Simulation summary

| crystal | symmetry | method | bulk modulus [GPa] |
|---|---|---|---|
| KErS2 | P63/mmc | CHGNet 0.3.0 (machine-learned potential) | 41 |